At the r2SCAN level, rhombohedral germanium selenide shows a theoretical Kane energy of the transition across the least direct gap of 1.20 eV.
At the r²SCAN+rVV10 level, RbNbS₃ (Cmc2₁) shows a theoretical Kane energy of the transition across the least direct gap of 0.00 eV.
According to r²SCAN+rVV10, stannous sulfate (Pnma) has a theoretical Kane energy of the transition across the least direct gap of 0.00 eV.
According to r2SCAN, TiNbSbO₆ (C2) (gap: G0W0, wavelength: 589, thickness: 500) has a theoretical Kane energy of the transition across the least direct gap of 0.47 eV.
At the r2SCAN level, ZnSb2O4 (P42/mbc) shows a theoretical Kane energy of the transition across the least direct gap of 0.05 eV.
According to r²SCAN+rVV10, Hg₃ZrTe₂Br₆ (P2₁/c) has a theoretical Kane energy of the transition across the least direct gap of 0.00 eV.
At the r2SCAN level, NaAgO₂ (Cmcm) shows a theoretical Kane energy of the transition across the least direct gap of 0.00 eV.
At the r²SCAN+D4 level, tungsten dioxydibromide (Cc) shows a theoretical Kane energy of the transition across the least direct gap of 0.03 eV.